Within r²SCAN+rVV10, a loss peak (mostly the symmetric Si-H stretch of SiH2 bonded to Ge and Si) in the infrared difference spectrum (after less before, reacting groups only, field normal to the surface, 20 cm-1 line width) of the step SiH2* → SiH* + H* (bridging neighbouring atoms of two dimers in one row (Si and Ge)) on otherwise pristine 2×1-reconstructed silicon (001) surface (A_cell = 2.4 nm²) (remark: not checked against measurements; this method's intensities are noisy on Si and Ge, and weak ones by twofold or more; the product may have lower forms) is found to have an IR intensity loss per cell (equivalent single line of the same peak height) of 24 km/mol. A C atom (in C2H8NSi; bonded to 3 H and N; C-N 1.50 Å) of reacted SiH3(NMe2) (split into C2H8NSi (on O and Zn) and H (on Ga)) on clean amorphous InGaZnO4 (surface concentration Γ = 0.86 nm⁻²) was studied in r²SCAN ΔSCF on r²SCAN+rVV10 geometries (remark: not checked against measurements; one small patch, and a learned potential made the glass; other products may be lower), where its core-level C 1s binding-energy shift (relative to C bonded to 3 H and N in gaseous SiH3(NMe2)) equals 0.29 eV, its initial-state part of the C 1s shift (relative to C bonded to 3 H and N in gaseous SiH3(NMe2)) equals 1.48 eV and its final-state (screening) part of the C 1s shift (relative to C bonded to 3 H and N in gaseous SiH3(NMe2)) equals -1.19 eV. Within DFT (PBEsol), the fcc Rh(111) / 4 atomic planes of CsCl-type RuAl(110) / fcc Rh(111) junction (stacked bottom to top, 10:5:10 surface unit cells, max. strain 3.2%, parallel close-packed directions, aligned electrodes) (remark: the same calculation in r2SCAN missed its lab check; an idealized interface) is found to have a W_ad between the RuAl and the upper Rh of 4.74 J m⁻². Within hybrid DFT (HSE06), an indium-site vacancy in c-In2O3 (charge 0, spin 1/2, on the In site with 6 O at a mean 2.19 Å, about C2 symmetry, nucleus: O with 1 O at 1.31 Å and 1 In at 2.47 Å, with the most spin, mean of 2 alike) is found to have an isotropic hyperfine parameter a for ¹⁷O of -48.8 MHz, an anisotropic ¹⁷O hyperfine coupling constant b (A∥ = a + 2b) of -84.0 MHz, a Voronoi spin population of the atom of 0.480 electrons, a s-projected spin magnetization within the atom's PAW sphere of 0.009 electrons and a PAW-sphere p spin population of the atom of 0.399 electrons. The reaction MoO2Cl2 → MoOCl2* + O* (dissociative adsorption) on clean (111) surface of Ir (lateral cell area of 1.02 nm²) was studied in r²SCAN+rVV10 (remark: this method missed its lab check on barriers; a lower path may exist), where its E_a (relative to the adsorbed state) equals 0.22 eV, its transition state energy with respect to the isolated reactants equals -1.31 eV, its backward reaction barrier equals 0.23 eV and its overall energy barrier (largest rise from any state to a later one) equals 0.22 eV. Within scalar-relativistic r²SCAN, a single gas-phase pair of neutral Ge and Nb atoms (lowest-lying state found, central collision (b = 0), energy in the centre-of-mass frame) (remark: not checked against measurements) is found to have a r_min at 1000 eV of 0.616 Å and a r_min at 3000 eV of 0.4384 Å. Within DFT (r2SCAN), an In atom (bonded to 5 O; 3.63 Å from the defect) at an O vacancy holding two H (charge 0; as two H on metals; the missing O was bonded to 1 In and 2 Ga; nearest metals Ga at 1.9 Å, Ga at 2.0 Å, In at 2.2 Å, In at 3.5 Å and Ga at 3.7 Å) in amorphous In-Ga-O with In:Ga = 1:1 (remark: not checked against measurements; a learned potential made the glass; with the core hole its sign may differ) is found to have an initial-state In 1s binding energy relative to the average for indium in the defect-free film of -0.16 eV and an initial-state ΔBE(In 1s) vs. the same atom without the defect of -0.02 eV. HCOOH adsorbed on bare copper(111) (slab cell with a surface area of 0.88 nm²) was studied in transition-state theory on optB88-vdW//r²SCAN+rVV10 (remark: not checked against measurements), where its Arrhenius activation energy of molecular desorption at 250 °C equals 0.37 eV, its base-10 logarithm of the rate constant for desorption of the intact molecule in s⁻¹ at 150 °C equals 11.5, its base-10 logarithm of the rate constant for desorption of the intact molecule in s⁻¹ at 250 °C equals 12.4 and its base-10 logarithm of the rate constant for desorption of the intact molecule in s⁻¹ at 350 °C equals 13.0. Within rev-vdW-DF2, TaCl5 adsorbate on a clean NiAl(110) substrate (molecularly adsorbed at 1.08 per nm²) (remark: the same calculation in r2SCAN+rVV10 missed its lab check) is found to have a binding energy to the surface (negative if bound) of -1.60 eV. Within HSE06 on r²SCAN geometries, an ordered alloy with carbon at a site fraction x = 1/8 on the indium sublattice of InP (space group F-43m) (neutral In7CP8 supercell, space group F-43m, (111)[11-2] shear, all other stress components relaxed) (remark: not checked against measurements; a rough estimate, from a coarse k-mesh; earlier instabilities weren't tested) is found to have an ideal shear strength τ_max (estimated at the strain where the r2SCAN stress peaks) of 3.15 GPa. A tungsten-on-gallium substitution in β-Ga2O3 (space group C2/m) (Ga site type: 6 × O at mean 2.00 Å, spin polarization 0 μB at q = +3 and 1 μB at q = +2) was studied in DFT (r2SCAN) (remark: this method missed its lab check), where its (2+/3+) charge transition level above the VBM equals 1.26 eV and its (2+/3+) charge transition level below the CBM equals 1.76 eV. Zr3Al (space group Pm-3m) (Zr excess of 0.2 at.%) was studied in RPBE + transition-state theory with r²SCAN vibrations (remark: the same calculation in r2SCAN missed its lab check on diffusion in compounds; leaves out a mechanism that could be faster; a lower path may exist), where its E_a of the net-transport (non-tracer) diffusivity of Al at 300 °C equals 3.66 eV, its log₁₀(D / cm² s⁻¹) for net Al transport at 100 °C (non-tracer) equals -50.4, its log₁₀(D / cm² s⁻¹) for net Al transport at 300 °C (non-tracer) equals -33.5 and its log₁₀(D / cm² s⁻¹) for net Al transport at 400 °C (non-tracer) equals -28.5.